DFT results

Ca2Ni5O8 in Immm, #71 / r2SCAN+U / maximum local moment m_max 1.68 μ_B / Fermi-level spin polarization magnitude 90 % / energy change from FM to the most stable non-FM ordering -50 meV per magnetic atom
CoMo(OH)6 in P21 / r2SCAN+U+rVV10 (remark: the magnetic order is undecided) / maximum local moment m_max 2.62 μ_B / magnetisation μ_0M 0.11 T / energy change from FM to the most stable non-FM ordering -31 meV per magnetic atom
Pa2Cu3Al in P63/mmc / r2SCAN / maximum local moment m_max 0.67 μ_B / magnetisation μ_0M 0.23 T / Fermi-level spin polarization magnitude 23 % / energy change from FM to the most stable non-FM ordering 13 meV per magnetic atom
NaMnTe2 in P-3m1, #164 / r2SCAN (remark: the magnetic order is undecided) / maximum local moment m_max 4.16 μ_B / magnetisation μ_0M 0.43 T / Fermi-level spin polarization magnitude 99 % / energy change from FM to the most stable non-FM ordering 3 meV per magnetic atom
CoOsTaO6 in P4_2nm, #102 / r2SCAN / maximum local moment m_max 2.40 μ_B / magnetisation μ_0M 0.00 T
FeCoP in Pnma / PBE / maximum local moment m_max 1.73 μ_B / magnetisation μ_0M 0.73 T / Fermi-level spin polarization magnitude 10 % / energy change from FM to the most stable non-FM ordering 101 meV per magnetic atom
Ba2CuPdO4 in C2/m / r2SCAN / maximum local moment m_max 0.58 μ_B / magnetisation μ_0M 0.00 T / energy change from FM to the most stable non-FM ordering -4 meV per magnetic atom
NaW2O6 in Immm / r2SCAN+U (remark: the magnetic order is undecided) / maximum local moment m_max 0.08 μ_B / magnetisation μ_0M 0.03 T / Fermi-level spin polarization magnitude 5 % / energy change from FM to the most stable non-FM ordering 3 meV per magnetic atom